Calculated properties

[PBEsol ΔSCF on r2SCAN+rVV10 geometries] AlN(0001) with 3/4 ML of F (1 ML = one per top-layer Al atom), surface Al atom (bonded to 3 N, and to Cl of the adsorbate; 1.7 Å below the adsorbate-free surface's top heavy atom) beside reacted AlCl3 (split into AlCl2 (on Al and F) and Cl (on Al)), adsorption density 1.00 nm⁻² (remark: its lab check passed, but had no case like this; the slab has an unscreened polarization field; the slab's own field lowers the top's lines by roughly 0.55 eV against the substrate's; other products may be lower): Al 2p3/2 relative binding energy (substrate line set to zero) = -0.15 eV